ordered MgTe0.5S0.5 in Pm, #6 by PBEsol+D3 (remark: doubtful: it includes the strain energy of another functional's geometry) → enthalpy of formation -1.12 eV atom⁻¹
Ga4NP2Sb in R3m by LDA (remark: doubtful: it includes the strain energy of another functional's geometry) → enthalpy of formation -0.15 eV atom⁻¹
beta-NbNO by SevenNet-0+D3(BJ) (machine-learned potential) → enthalpy of formation -1.73 eV atom⁻¹
Ga2Al3P3Sb2 in R3m by HSE06 → enthalpy of formation -0.42 eV atom⁻¹
GeSi2C2Sn in P3m1, #156 by LDA (remark: doubtful: it includes the strain energy of another functional's geometry) → enthalpy of formation 0.49 eV atom⁻¹
Y6Zn3Al2Ga in Immm, #71 by SevenNet-l3i5 (machine-learned potential) → enthalpy of formation -0.45 eV atom⁻¹
Ru4PtAl5 in P4/mmm, #123 by MACE-MPA-0 (machine-learned potential) → enthalpy of formation -0.77 eV atom⁻¹
NiCN2 in Cmcm by PET-OMat-S (machine-learned potential) → enthalpy of formation 0.18 eV atom⁻¹
Li2MgSiSe4 in I-4 by OFR2 → enthalpy of formation -1.02 eV atom⁻¹
AlLaRu2Ge2 in P4mm, #99 by rev-vdW-DF2 → enthalpy of formation -0.44 eV atom⁻¹
BaSnSSe in Pmm2, #25 by PBEsol → enthalpy of formation -1.24 eV atom⁻¹
ZrTa3Ge2 in I4mm, #107 by PET-MAD-S 1.6 (machine-learned potential) → enthalpy of formation -0.49 eV atom⁻¹
Na2OsZnC6N6 in Fm-3m by PBEsol → enthalpy of formation 0.04 eV atom⁻¹
Hf3LiAl2 in P4/mmm, #123 by LDA → enthalpy of formation -0.13 eV atom⁻¹
MgYScPt2 in I-4m2 by AM05 (remark: doubtful: it includes the strain energy of another functional's geometry) → enthalpy of formation -0.86 eV atom⁻¹
W2IrRh in I4/mmm by PBEsol → enthalpy of formation -0.25 eV atom⁻¹
RbGeO6I in P312 by HSE06 → enthalpy of formation -1.11 eV atom⁻¹
SrScAgS3 in Cmcm, #63 by r2SCAN → enthalpy of formation -1.74 eV atom⁻¹
HfPtSi in Pnma, #62 by LDA (remark: doubtful: it includes the strain energy of another functional's geometry) → enthalpy of formation -1.16 eV atom⁻¹
AlGeTe3 in P-31m, #162 by optPBE-vdW → enthalpy of formation -0.25 eV atom⁻¹
EuIr3B2 in P6/mmm, #191 by HSE06 → enthalpy of formation -0.68 eV atom⁻¹
Y2ScCuAg2O6 in C2, #5 by PBEsol → enthalpy of formation -2.32 eV atom⁻¹
YWN3 in R3c, #161 by SCAN (remark: doubtful: it includes the strain energy of another functional's geometry) → enthalpy of formation -1.16 eV atom⁻¹
CsRbH2Br4 in I422, #97 by r2SCAN → enthalpy of formation -1.27 eV atom⁻¹
V5Ga in Cmmm by HSE06 → enthalpy of formation -0.20 eV atom⁻¹
Nb3FeRh2 in P4/mmm, #123 by PET-OMat-S (machine-learned potential) → enthalpy of formation -0.25 eV atom⁻¹
La4Ti2MgZnN2 in I4/mmm, #139 by HSE06 → enthalpy of formation -0.76 eV atom⁻¹
MgBePb2As4 in I-4, #82 by BEEF-vdW → enthalpy of formation -0.06 eV atom⁻¹
L21 HfPd2In by r2SCAN → enthalpy of formation -0.74 eV atom⁻¹
YRuRh2C in P4/mmm by r2SCAN → enthalpy of formation -0.46 eV atom⁻¹
Cd6S5Se in P3m1, #156 by r2SCAN → enthalpy of formation -0.81 eV atom⁻¹
Y2CoGe3 in Cm, #8 by r2SCAN → enthalpy of formation -0.64 eV atom⁻¹